amorphous HfO₂ with 6.7 OH/nm², reaction Hf(NEtMe)4 → HfC12H32N4(H)* (in which the surface's O-H bond parts, with what it took from the surface in brackets; Hf(NEtMe)4 = tetrakis(ethylmethylamido)hafnium) at a full inhibitor layer of acetylacetone (enol) (bound by Hacac + OH* → C5H7O2* + H2O; 3.3 per nm²), less one molecule per cell,, supercell area 1.19 nm², p_gas = 10 Pa
functional: transition-state theory on r²SCAN+rVV10
remark: not checked against measurements; a product has no bond to the surface, and might desorb; crowded by its periodic images; one patch of a glass that a learned potential made; the product can fall back, so it assumes a further step that takes 1 s; with estimated vibrations
log10 of the site-normalized net reaction rate in s⁻¹ at 150 °C, with competing channels neglected: -20.9
log10 of the site-normalized net reaction rate in s⁻¹ at 250 °C, with competing channels neglected: -20.4
log10 of the site-normalized net reaction rate in s⁻¹ at 350 °C, with competing channels neglected: -20.1

bare TiN(100) surface, reaction MoO2Br2 → MoO2Br* + Br* at a full inhibitor layer of butanethiol (bound by BuSH → C4H9S* + ½ H2; 5.6 per nm²), supercell area 1.78 nm², p_gas = 10 Pa
functional: transition-state theory on rev-vdW-DF2//r²SCAN+rVV10
remark: not checked against measurements; from a constrained structure, not a true saddle; other bonds change too; the inhibitors move aside, over an unknown barrier; the reference layer relaxed to a lower form; the top is only an upper limit; the top may be a constrained point on the way into the layer; with estimated vibrations
log10 of the site-normalized net reaction rate in s⁻¹ at 250 °C, with competing channels neglected: -14.8
log10 of the site-normalized net reaction rate in s⁻¹ at 400 °C, with competing channels neglected: -11.9

clean (110) surface of tungsten, reaction SiH2(NEt2)2 → SiH(NEt2)2* + H* (SiH2(NEt2)2 = bis(diethylamino)silane) at a full inhibitor layer of butanethiol (bound by BuSH → C4H9S* + ½ H2; 6.1 per nm²), supercell area 1.48 nm², p_gas = 10 Pa
functional: transition-state theory on optB88-vdW//r²SCAN+rVV10
remark: not checked against measurements; from a constrained structure, not a true saddle; the final products' energy is unknown; the inhibitors move aside, over an unknown barrier; with estimated vibrations
log10 of the site-normalized net reaction rate in s⁻¹ at 150 °C, with competing channels neglected: -107.1
log10 of the site-normalized net reaction rate in s⁻¹ at 250 °C, with competing channels neglected: -87.3
log10 of the site-normalized net reaction rate in s⁻¹ at 350 °C, with competing channels neglected: -73.8

amorphous SiO₂ with 4.1 OH/nm², reaction [C7H5O2]* + Ru(EtCp)2 → EtCp* + [C7H5O2]Ru(EtCp) (Ru(EtCp)2 = bis(ethylcyclopentadienyl)ruthenium) at a full inhibitor layer of benzoic acid (bound by PhCOOH + OH* → C7H5O2* + H2O; 3.4 per nm²), supercell area 1.45 nm², p_gas = 10 Pa
functional: transition-state theory on rev-vdW-DF2//r²SCAN+rVV10
remark: not checked against measurements; from a constrained structure, not a true saddle; one patch of a glass that a learned potential made; the final products' energy is unknown; the slab has a lower form; with estimated vibrations
log10 of the site-normalized net reaction rate in s⁻¹ at 150 °C, with competing channels neglected: -61.0
log10 of the site-normalized net reaction rate in s⁻¹ at 250 °C, with competing channels neglected: -50.0
log10 of the site-normalized net reaction rate in s⁻¹ at 350 °C, with competing channels neglected: -42.5

clean (111) surface of copper, reaction Ru(chd)(CO)3 → Ru(CO)3* + chd* (Ru(chd)(CO)3 = tricarbonyl(1,3-cyclohexadiene)ruthenium) at a full inhibitor layer of 3-hexyne (bound by hexyne → C6H9* + ½ H2; 2.7 per nm²), less one molecule per cell,, supercell area 1.48 nm², p_gas = 10 Pa
functional: transition-state theory on r²SCAN+rVV10
remark: not checked against measurements; a by-product's leaving isn't counted; from a constrained structure, not a true saddle; the inhibitors move aside, over an unknown barrier; the product can fall back, so it assumes a further step that takes 1 s; the top may be a constrained point on the way into the layer; with estimated vibrations
log10 of the site-normalized net reaction rate in s⁻¹ at 150 °C, with competing channels neglected: -1.8
log10 of the site-normalized net reaction rate in s⁻¹ at 250 °C, with competing channels neglected: -3.9
log10 of the site-normalized net reaction rate in s⁻¹ at 350 °C, with competing channels neglected: -5.3

clean (0001) surface of ruthenium, reaction RuO4 → RuO3* + O* at a full inhibitor layer of (dimethylamino)dimethyl(octyl)silane (bound by SiMe2(nOct)(NMe2) → SiC12H28N* + ½ H2; 1.9 per nm²), supercell area 1.57 nm², p_gas = 10 Pa
functional: transition-state theory on r²SCAN+rVV10
remark: not checked against measurements; an unconfirmed saddle; the adsorbed precursor is ionized, so this holds only at about one per cell; with estimated vibrations
log10 of the site-normalized net reaction rate in s⁻¹ at 150 °C, with competing channels neglected: 4.3
log10 of the site-normalized net reaction rate in s⁻¹ at 250 °C, with competing channels neglected: 4.3
log10 of the site-normalized net reaction rate in s⁻¹ at 350 °C, with competing channels neglected: 4.2

amorphous Al2O3 with 7.2 OH per nm², reaction O-H* + MoO2Cl2 → O-MoO2Cl* + HCl at a full inhibitor layer of butylsilane (bound by SiH3(nBu) + H* → SiC4H11* + H2; 2.7 per nm²), 1.11 nm² cell, gas at 10 Pa
functional: transition-state theory on ωB97M-V//r²SCAN+rVV10
remark: not checked against measurements; one patch of a glass that a learned potential made; the slab has a lower form; with estimated vibrations
log10 of the site-normalized net reaction rate in s⁻¹ at 250 °C, with competing channels neglected: 2.8
log10 of the site-normalized net reaction rate in s⁻¹ at 400 °C, with competing channels neglected: 1.9
log10 of the site-normalized net reaction rate in s⁻¹ at 550 °C, with competing channels neglected: 1.4